Q: What does RPBE//r2SCAN+rVV10 give for the ligand transfer F* + BCl3 → Cl* + BFCl2, which hands Cl to a top Hf atom (originally bonded to 5 F and 3 O; already with 2 Cl in place of as many F; already 2.8 Å from its original site) on fluorinated (-111) surface of monoclinic HfO2 with 18.3 F atoms per nm² (1.31 nm² slab cell) (remark: r2SCAN+rVV10 missed its lab check on barriers; a higher saddle may lie on the way; other bonds change too; the starting surface has a lower form; the surface is metastable, as it has a lower form)?
A: The E_a from the adsorbed state is -0.17 eV and the E_a,overall (largest rise from any state to a later one, incl. desorption) is 1.14 eV.

Q: What does optB88-vdW//r2SCAN+rVV10 give for (2,4-dimethylpentadienyl)(ethylcyclopentadienyl)ruthenium adsorbed on a full inhibitor layer of butanethiol (bound by BuSH → C4H9S* + ½ H2; 5.7 per nm²) on clean Ru(0001) surface (in-plane cell area 1.57 nm²) (remark: not checked against measurements)?
A: The energy change on adsorption of the intact molecule (negative if bound) is -0.70 eV.